{"compound": "WS2:Nb ([Nb] = 10^20.46 cm⁻³, growth temperature 1100 °C, anion share 0.92)", "method": "VASP (PBEsol with hybrid band edges)", "remark": "an upper limit", "log10 of the compensating charge per cm³": 12}
{"compound": "copper Σ5(310) tilt boundary with zirconium as a segregated impurity", "method": "VASP (PBEsol)", "work of separation [J/m²]": 3.91, "embrittling potency [eV per solute]": -1.46, "segregation energy of the least bound solute [eV]": -1.75, "boundary expansion [Å]": 1.14}
{"compound": "Te5O12F6", "space_group": "P-3", "method": "HSE06+D3", "calculated least direct gap [eV]": 3.64, "density [g/cm³]": 5.66, "energy above competing phases [meV/atom]": 11}
{"compound": "BaSrPtAl", "space_group": "P3m1", "method": "r2SCAN+rVV10", "density [g/cm³]": 5.10, "energy above competing phases [meV/atom]": 76, "cohesive energy [eV/atom]": 4.13, "states at Fermi level [per eV per atom]": 1.07}
{"compound": "PtHg4", "space_group": "Im-3m", "system": "(110) surface, another cut", "method": "DFT (PBE)", "surface energy [J/m2]": 0.5}
{"compound": "ordered CdTe0.25S0.75", "space_group": "P-43m", "method": "r2SCAN+rVV10", "volume [Å³/atom]": 27}
{"compound": "TiGeO4", "space_group": "P21/c", "method": "r2SCAN meta-GGA", "magnetic moment [μB/atom]": 0.0}
{"compound": "microporous GaPO4 (IZA code ATO) at 250 K under a pressure of 2.5 bar", "method": "PBE-D3(BJ)", "energy above the quartz form [kJ/mol per T]": 9.4}